Simulation summary

DFT (PBE) run on PdAl, (110)-oriented film, approximately 9 Å thick, with Ca on the outermost Al sites finished: average DOS within approximately ±0.2 eV of the Fermi level = 0.447 states/eV per atom
DFT (PBE) run on InGaNSb (R3m), Si substituting for Ga, 1 in 7 finished: average DOS within approximately ±0.4 eV of the Fermi level = 0.232 states/eV per atom
PET-MAD-S 1.6 (machine-learned potential) run on ordered ScSbSe₁.₅S₀.₅Te, nanosheet finished: ΔE_mix vs. isostructural 2D ScSbSe₂Te and 2D ScSbS₂Te = -20.40 meV/atom
DFT (PBE) run on WAl₅ (P6₃22), (101̄0) facet, thickness t = 8.4 Å finished: average DOS within approximately ±0.2 eV of the Fermi level = 0.487 states/eV per atom